Calculations on Rh(CH2CHCH2)(CO)2* → Rh(CH2CHCH2)(CO)* + CO* on Rh(211) precovered with 11.2 H atoms/nm² (1.07 nm² cell) with harmonic transition-state theory on r2SCAN+rVV10//rev-vdW-DF2 (remark: the same calculation in rev-vdW-DF2 missed its lab check on clean surfaces' barriers; the slab's lower magnetic state isn't used; may be too fast, as any rise to the separated fragments isn't counted) yield a log10 of the forward rate constant in s⁻¹ (200 °C) of 10.8, a log10 of the forward rate constant in s⁻¹ (300 °C) of 11.1, a log10 of the forward rate constant in s⁻¹ (400 °C) of 11.4 and a log10 of the reaction probability per collision from the gas (300 °C, if the layer doesn't block it) of 0.0.
Calculations on Ca on Ga's site next to a vacancy of Ga in wurtzite GaN (space group P63mc) (net spin 1 μB at charge +1 and 0 μB at charge 0) with r2SCAN meta-GGA (remark: the same atoms are lower as another defect; from an extrapolated curve; such barriers missed their lab check, and real ones can be far lower) yield a classical capture barrier from the configuration-coordinate curves (hole capture at charge 0) of 0.01 eV.
With rev-vdW-DF2, we obtain for the CC(O)CC(CF2)O* → CCCC(CF2)O* + O* step on a η2-CuAl(001) slab with Al/Cu termination, Miller indices referred to axes b < c < a (remark: not checked against measurements) a reaction energy (each species adsorbed separately) of -0.75 eV.
With r2SCAN meta-GGA, we obtain for an O atom (bonded to 3 In and 1 Ga; 3.56 Å from the defect) at interstitial H (charge +1; as a hydroxyl; nearest metals In at 2.6 Å, In at 2.7 Å, In at 2.7 Å, Ga at 2.8 Å and In at 3.0 Å) in amorphous In-Ga-Zn-O (In:Ga:Zn = 3:2:1) (remark: not checked against measurements; a learned potential made the glass; without the cell's charged background, about 0.2 eV higher per unit of positive charge; with the core hole its sign may differ) an initial-state O 1s binding-energy shift (relative to its element's mean in the defect-free film) of 0.30 eV and an initial-state O 1s binding-energy shift (relative to the same atom without the defect) of 0.05 eV.
With r2SCAN+rVV10, we obtain for a C atom (bonded to H, 2 C and Ru; one of 9 alike) of intact adsorbed (benzene)(1,3-cyclohexadiene)ruthenium on SiO2 (amorphous, dried, strained and exposed Si, free OH: 1.4/nm²) (coverage 0.69 per nm²) (remark: one small patch, and a learned potential made the glass; the surface is metastable, as it has a lower form) a bond length C-H of 1.08 Å, a shortest bond length C-C of 1.40 Å, a longest bond length C-C of 1.43 Å, a bond length C-Ru of 2.24 Å and a height above the adsorbate-free surface's top heavy atom of 2.3 Å.
With r2SCAN meta-GGA, we obtain for a vacancy of In next to a vacancy of O in bixbyite In2O3 (space group Ia-3) (on the In site with 6 O neighbours at a mean 2.19 Å, net spin 1 μB at charge +2 and 0 μB at charge +1) (remark: one charge is never the lowest (negative U); a lower electronic state was found; the host also self-traps holes; such barriers missed their lab check, and real ones can be far lower) a classical capture barrier from the configuration-coordinate curves (hole capture at charge +1) of 0.02 eV and a Marcus capture barrier (hole capture at charge +1) of 0.02 eV.
With r2SCAN meta-GGA, we obtain for a Zn atom (neighbours O at 1.85, 1.85 and 1.95 Å; nearest metal Zn at 2.96 Å; 2.29 Å from the defect) at an O vacancy (charge +2; the missing O was bonded to 2 Ga and 1 Zn; nearest metals Ga at 2.3 Å, Zn at 2.3 Å, Ga at 2.4 Å, Ga at 3.1 Å and Ga at 3.4 Å) in amorphous Ga-Zn-O with Ga:Zn = 2:1 (remark: such values missed their lab check; a learned potential made the glass) a quadrupole coupling C_Q of ⁶⁷Zn of 57.8 MHz and a field-gradient asymmetry η of 0.36.
Calculations on the aqueous hydrolysis of the silicon model compound SiH2(SiH3)-SiH3 at the Si-Si bond (6 further explicit waters, in pure water, direct path with no adduct) with PBE0-D3(BJ)/SMD//B3LYP-D4 (remark: this method missed its lab check; in ωB97M-V/SMD it lies below a neighboring minimum, so is no barrier from that side) yield a Gibbs energy of the second transition state relative to the separated reactants (H transfer, 25 °C) of 103.7 kJ/mol.